r2SCAN+rVV10 predicts that TaTe2Cl6 in P-1 has an average Bader charge of Ta of 2.61 e, an average Bader charge of Te of 0.40 e and an average Bader charge of Cl of -0.57 e. r2SCAN gives PdFr2C2 in P-3m1 a per-atom electron population of the occupied Pd(4d) states of 9.3, a normalized first moment of the occupied Pd 4d projected density of states about the VBM of -1.52 eV, a per-atom electron population of the occupied C(2p) states of 3.3 and a normalized first moment of the occupied C 2p projected density of states about the VBM of -3.13 eV. r2SCAN gives In2Zn3O6 in P2_1/m an elastic tensor component C11 of 235 GPa, an elastic tensor component C12 of 149 GPa, an elastic tensor component C13 of 116 GPa, an elastic tensor component C22 of 238 GPa, an elastic tensor component C23 of 115 GPa and an elastic tensor component C33 of 142 GPa. r2SCAN gives InAuAgSr in R3m an imaginary dielectric function ε2 (interband only) at 3 eV of 5.3 and an imaginary dielectric function ε2 (interband only) at 5 eV of 4.0.